Simulation summary

compound	theory	remark	result
AlAs0.9375P0.0625/In0.625Al0.375P on GaAs(110)	HSE06+SOC	-	conduction band lineup (second layer measured from the first layer) 0.074 eV; valence band lineup (first layer measured from the second layer) 0.018 eV; calculated band gap Eg of the first layer 1.986 eV; calculated band gap Eg of the second layer 2.078 eV
Pd2Si on AlSb(001)	r2SCAN	-	γ_int 0.44 J/m^2
PtSn2(111) (Fm-3m) on an Y2SiO5(11-1) (C2/c) substrate	r2SCAN+rVV10	this method failed a lab check: work of separation	work of separation 0.85 J/m^2
Nb3Si(110) (P42/n)/AlF3(01-12) (R-3c) stack	r2SCAN+rVV10 with HSE06 band edges	this method failed a lab check: a barrier's change between two metals on one substrate	Schottky barrier Φn 3.24 eV; Schottky barrier Φp 7.50 eV